Crystal; Case; Theory; Remark; Result
clean (111) surface of copper; "reaction Hf(NMe2)4 → Hf(NMe2)3* + NMe2* (Hf(NMe2)4 = tetrakis(dimethylamido)hafnium) at a full inhibitor layer of ethanol (bound by EtOH → C2H5O* + ½ H2; 4.7 per nm²), less one molecule per cell,, 1.48 nm² cell"; optB88-vdW//r2SCAN+rVV10; "not checked against measurements; an unconfirmed saddle; the inhibitors move aside, over an unknown barrier"; "transition-state energy (relative to the separated reactants) -0.09 eV; activation barrier (from the adsorbed state) 0.91 eV"
amorphous TiO2 with 4.1 OH/nm²; "reaction Ru(tmm)(CO)3 → Ru(tmm)(CO)2* + CO (Ru(tmm)(CO)3 = tricarbonyl(trimethylenemethane)ruthenium) at a full inhibitor layer of acetylacetone (enol) (bound by Hacac + OH* → C5H7O2* + H2O; 2.0 per nm²), less one molecule per cell,, 1.46 nm² cell"; optB88-vdW//r2SCAN+rVV10; "not checked against measurements; from a constrained structure, not a true saddle; one patch of a glass that a learned potential made"; "transition-state energy (relative to the separated reactants) 0.88 eV; activation barrier (from the adsorbed state) 1.85 eV; shift of the transition-state energy by the inhibitor (inhibited less uninhibited surface, each at its best site) 0.16 eV"
clean (110) surface of tungsten; "reaction HfCp(NMe2)3 → C11H22HfN3* + H* (by C-H scission; HfCp(NMe2)3 = (cyclopentadienyl)tris(dimethylamido)hafnium) at a full inhibitor layer of 3-hexyne (bound by hexyne → C6H9* + ½ H2; 3.4 per nm²), less one molecule per cell,, 1.48 nm² cell"; optB88-vdW//r2SCAN+rVV10; not checked against measurements; "transition-state energy (relative to the separated reactants) 0.04 eV; activation barrier (from the adsorbed state) 1.16 eV; shift of the transition-state energy by the inhibitor (inhibited less uninhibited surface, each at its best site) 2.56 eV; reaction energy (from the separated reactants to the adsorbed products) -0.40 eV"
β-Si3N4(0001) with 6.0 Si-H and 6.0 NH per nm²; reaction Si-H* + RuO4 → Si-(RuO4·H)*, 1.50 nm² cell; rev-vdW-DF2//r2SCAN+rVV10; r2SCAN+rVV10 missed its lab check on barriers; transition-state energy (relative to the separated reactants) -0.18 eV
amorphous SiO2 with 4.1 OH/nm²; "reaction O-H* + Si2Cl6 → O-Si(SiCl3)Cl2* + HCl at a full inhibitor layer of (dimethylamino)trimethylsilane (bound by SiMe3(NMe2) + H* → SiC3H9* + C2H7N; 2.8 per nm²), less one molecule per cell,, 1.45 nm² cell"; rev-vdW-DF2//r2SCAN+rVV10; "not checked against measurements; one patch of a glass that a learned potential made; the slab has a lower form"; "transition-state energy (relative to the separated reactants) 0.75 eV; activation barrier (from the adsorbed state) 1.25 eV; shift of the transition-state energy by the inhibitor (inhibited less uninhibited surface, each at its best site) 0.63 eV; reaction energy (from the separated reactants to the adsorbed products) -0.11 eV; reaction energy (from the separated reactants to the separated products) 0.16 eV"
silicon-rich a-SiN:H ([H] = 13 at.%, cell composition Si52N56H16); reaction Si-N + H2O → Si-OH + H-N of one molecule with one Si-N bond, at one 1.81 Å bond picked for a low product, with the attacked Si bonded to 1 H, 2 N and 1 Si, and the leaving N to 3 Si at angles of 107° and 133° to the bond; r2SCAN+rVV10; "barely checked against measurements; the glass is a bond-switching model; probably about 0.2 eV too low, to judge by coupled cluster on molecules; includes a lasting rearrangement of the glass"; transition-state energy (relative to the free gas and the empty glass) 0.59 eV
bare Ru(0001); "reaction [C8H10N]* + Ru(EtCp)2 → EtCp* + [C8H10N]Ru(EtCp)* (Ru(EtCp)2 = bis(ethylcyclopentadienyl)ruthenium) at a full inhibitor layer of N,N-dimethylaniline (bound by PhNMe2 → C8H10N* + ½ H2; 1.9 per nm²), 1.57 nm² cell"; r2SCAN+rVV10; "not checked against measurements; a structure isn't fully relaxed; from a constrained structure, not a true saddle"; "transition-state energy (relative to the separated reactants) 5.96 eV; activation barrier (from the adsorbed state) 6.85 eV"
clean (110) surface of molybdenum; "reaction MoO2Cl2 → MoO2Cl* + Cl* at a full inhibitor layer of methanesulfonic acid (bound by MeSO3H → CH3SO3* + ½ H2; 5.9 per nm²), less one molecule per cell,, 1.54 nm² cell"; rev-vdW-DF2//r2SCAN+rVV10; "not checked against measurements; its electronic state is in doubt; the inhibitors move aside, over an unknown barrier; the reference layer relaxed to a lower form"; "transition-state energy (relative to the separated reactants) -0.46 eV; activation barrier (from the adsorbed state) 0.68 eV"
clean TiN(100); "reaction Ru(EtCp)2 → C14H17Ru* + H* (by C-H scission, on the surface's metal atoms; Ru(EtCp)2 = bis(ethylcyclopentadienyl)ruthenium) at a full inhibitor layer of thiophene (bound by thiophene → C4H3S* + ½ H2; 3.9 per nm²), less one molecule per cell,, 1.78 nm² cell"; rev-vdW-DF2//r2SCAN+rVV10; "not checked against measurements; from a constrained structure, not a true saddle"; "transition-state energy (relative to the separated reactants) 0.27 eV; activation barrier (from the adsorbed state) 1.27 eV; shift of the transition-state energy by the inhibitor (inhibited less uninhibited surface, each at its best site) -0.21 eV"
Cu2O(100) with a bridging OH density of 5.6 nm⁻², as a model of the native oxide on Cu; "reaction [C2H5O]* + MoCl5 → Cl* + [C2H5O]MoCl4 at a full inhibitor layer of ethanol (bound by EtOH + OH* → C2H5O* + H2O; 5.6 per nm²), less one molecule per cell,, 1.43 nm² cell"; optB88-vdW//r2SCAN+rVV10; "not checked against measurements; from a constrained structure, not a true saddle"; "transition-state energy (relative to the separated reactants) -0.78 eV; activation barrier (from the adsorbed state) 0.63 eV"
amorphous HfO2 with 6.7 OH/nm²; "reaction [CH3O3S]* + Hf(NMe2)4 → NMe2* + [CH3O3S]Hf(NMe2)3* (Hf(NMe2)4 = tetrakis(dimethylamido)hafnium) at a full inhibitor layer of methanesulfonic acid (bound by MeSO3H + OH* → CH3SO3* + H2O; 4.2 per nm²), less one molecule per cell,, 1.19 nm² cell"; rev-vdW-DF2//r2SCAN+rVV10; "not checked against measurements; from a constrained structure, not a true saddle; one patch of a glass that a learned potential made; the reference layer relaxed to a lower form"; "transition-state energy (relative to the separated reactants) 0.07 eV; activation barrier (from the adsorbed state) 0.81 eV"
bare amorphous Al2O3; "reaction O-[C4H12NSi]* + HfCl4 → O-HfCl3* + [C4H12NSi]Cl* at a full inhibitor layer of (dimethylamino)trimethylsilane (bound by SiMe3(NMe2) → SiC4H12N* + CH3*; 0.9 per nm²), 1.11 nm² cell"; r2SCAN+rVV10; "not checked against measurements; from a constrained structure, not a true saddle; one patch of a glass that a learned potential made"; "transition-state energy (relative to the separated reactants) 0.00 eV; activation barrier (from the adsorbed state) 2.43 eV"
2×1 reconstruction of the Si0.5Ge0.5 (100) surface terminated with one chlorine per dimerized atom; reaction Cl* + Si2H6 → H* + SiH2(SiH3)Cl, 1.22 nm² cell; r2SCAN+rVV10; "this method missed its lab check on barriers; a lower path may exist; one random arrangement of the alloy"; transition-state energy (relative to the separated reactants) 1.19 eV
amorphous-phase Hf2Si2O5N2; reaction Si-N + NH3 → Si-NH2 + H-N of one molecule with one Si-N bond, at one 1.7 Å bond picked as typical, with the attacked Si bonded to 2 O and 2 N, and the leaving N to 3 Si at angles of 122° and 123° to the bond; r2SCAN on r2SCAN+rVV10 geometries; "barely checked against measurements; a learned potential made the glass; probably about 0.2 eV too low, to judge by coupled cluster on molecules; the search is unsure in glasses with a metal; the attacked bond doesn't fully break; a higher saddle may lie on the way"; transition-state energy (relative to the free gas and the empty glass) 2.33 eV
amorphous WO3 with 4.1 OH per nm² (a model of tungsten's native oxide); "reaction O-[C3H9Si]* + MoO2Cl2 → O-MoOCl2(O[C3H9Si])* at a full inhibitor layer of (dimethylamino)trimethylsilane (bound by SiMe3(NMe2) + H* → SiC3H9* + C2H7N; 2.7 per nm²), 1.46 nm² cell"; optB88-vdW//r2SCAN+rVV10; "not checked against measurements; one patch of a glass that a learned potential made"; "transition-state energy (relative to the separated reactants) 1.29 eV; activation barrier (from the adsorbed state) 1.82 eV; reaction energy (from the separated reactants to the adsorbed products) -0.18 eV"
porous organosilicate glass (SiCOH) with a CH3:Si ratio of 2:3 (Si27C18O45H54 model); reaction Si-O + H2 → Si-H + H-O of one molecule with one Si-O bond, at one 1.63 Å bond picked as typical, with the attacked Si bonded to 3 O and 1 C, and the leaving O to 2 Si at an angle of 133° to the bond; r2SCAN+rVV10; "barely checked against measurements; the glass is a bond-switching model; probably about 0.2 eV too low, to judge by coupled cluster on molecules"; "transition-state energy (relative to the free gas and the empty glass) 2.68 eV; activation barrier (from the molecule's lowest state beside the bond) 2.76 eV"